Compound; Space group; System; experiment; Theory; Remark; Result
YAuPb; P63/mmc; -; -; rev-vdW-DF2; doubtful: it relaxed to a cell whose proportions differ from the given one's by over 8%; calculated band gap Eg 0.00 eV
Y2Se3; P-3m1; -; -; MS0; -; cell volume per atom 27.1 Å3/atom
Ca3MnBi2O9; P-3m1; -; -; HSE06 hybrid DFT; -; cell volume per atom 13.7 Å3/atom
trigonal MgAg2C2O6; P-3; -; -; HSE06 hybrid DFT; -; calculated band gap Eg 3.55 eV
trigonal CsKNaP; P-3m1; -; -; r2SCAN meta-GGA; doubtful; directional harmonic mean hole mass ⟨1/mh*⟩⁻¹ 1.271 m_e
tetragonal SrLaInO4; I4mm; -; -; r2SCAN meta-GGA; -; cell volume per atom 15.3 Å3/atom
rhombohedral Ni5Cu3; R-3m; -; -; r2SCAN meta-GGA; doubtful: it includes the strain energy of another functional's geometry; formation enthalpy 0.06 eV/atom
cinnabar (mercury sulfide); P3221; strained +3% in shear between [1-100] and [11-20]; unstrained HgS (sphalerite, F-43m): electron mass 0.045 m_e; MS0; -; conduction-band effective mass 0.72 m_e
cubic Ga6In2N; Fm-3m; -; -; PET-OMat-S (machine-learned potential); -; formation enthalpy 0.21 eV/atom
orthorhombic CoGa2O6; Pnnm; magnetic moments reversed on every other (001) plane; -; HSE06 hybrid DFT; -; magnetic moment 0.00 μB per atom
tetragonal BaAl2SnO6; P4/mmm; -; -; AM05; -; mean density of states in a window of roughly ±0.2 eV centred on EF 0.225 states/eV per atom
triclinic C4H10Br2CuN10; P-1; -; -; rVV10; -; magnetic moment 0.04 μB per atom
monoclinic BaIn4As2; C2/m; -; -; r2SCAN meta-GGA; -; mean density of states in a window of roughly ±0.2 eV centred on EF 0.379 states/eV per atom
tetragonal Ta2MnIn; P4/mmm; -; -; SCAN; doubtful: it includes the strain energy of another functional's geometry; formation enthalpy 0.01 eV/atom
kaliochalcite (KH3Cu2S2O10); -; -; -; SevenNet-0 (machine-learned potential); -; cell volume per atom 11.1 Å3/atom
tetragonal RhPt8; I4/mmm; uniaxially strained by -1.5% along [001]; -; GFN1-xTB (tight binding); -; "strain energy per atom 0.215 meV/atom; uniaxial tensile stress (negative in compression) -0.340 GPa"
triclinic C12H12Br2Cl2AuN2; P-1; uniaxially strained by +2.4% along [100]; -; rVV10; -; mean density of states in a window of roughly ±0.4 eV centred on EF 0.091 states/eV per atom
C15 LaNi2; -; -; -; optPBE-vdW; without LO-TO splitting; top zone-centre optical mode 203 1/cm
hexagonal MoAu5; P-62m; -; -; MS-B86bl; -; magnetic moment 0.16 μB per atom
tetragonal Mn2Ni4SiGe; P4/mmm; -; -; r2SCAN meta-GGA; doubtful; cell volume per atom 11.7 Å3/atom
cubic MgYCu2; Fm-3m; -; -; r2SCAN meta-GGA; -; formation enthalpy -0.18 eV/atom
rhombohedral BaScB2O6; R-3; -; -; r2SCAN meta-GGA; -; cell volume per atom 13.1 Å3/atom
UCo4Sn; F-43m; +0.5% uniaxial strain along [111]; -; TASK; -; mean density of states in a window of roughly ±0.2 eV centred on EF 1.053 states/eV per atom
hexagonal CoIr3Ge2; P-6m2; under an applied pressure of 6 GPa; -; DFT (PBEsol); -; mean density of states in a window of roughly ±0.2 eV centred on EF 0.596 states/eV per atom